Computed values

formula; case; functional; remark; result
Ge–H bond breaking by F⁻ attack on GeH2(SiH3)-H in water (cluster model for SiGe); direct reaction in 1 M etchant without forming an adduct, 3 extra explicit solvent waters; LC-ωPBE-D3(BJ)/SMD//B3LYP-D4; "this method missed its lab check; ωB97M-V's barriers for Ge and SiGe are far above those from measured etch rates"; log₁₀(k_TST/s⁻¹) per bond (25 °C, [etchant] = 1 M) -17.8
aqueous [Ag(CH2N5)(OH)]⁻; "linear, singlet, ligand bound by 1 ring N; ligand, in any protonation state: 5-aminotetrazolate"; B3LYP-D4/C-PCM with no outer waters; -; "r(O–H) for the most positive H 0.969 Å; zero point energy E_ZP 168.3 kJ mol⁻¹; Ag coordination number 2"
otherwise bare Si(001)-2×1 surface with rebonded SB-type steps; reaction CH3* + H* → CH4(g) (recombinative desorption) at the two atoms of the upper terrace's last dimer (Si-CH3 and Si-H), 4.73 nm² supercell; RPBE//r2SCAN+rVV10; "r2SCAN+rVV10 missed its lab check on barriers; the steps were kept buckled, though a level form with spins is lower in some methods"; E_act 2.69 eV
gas-phase reaction InMe2(OtBu) → InMe2(OH) + Me2C=CH2; -; PBE0-D3(BJ); not checked against measurements; one-step entropy change on activation at 298 K and 1 bar 17 J/(mol K)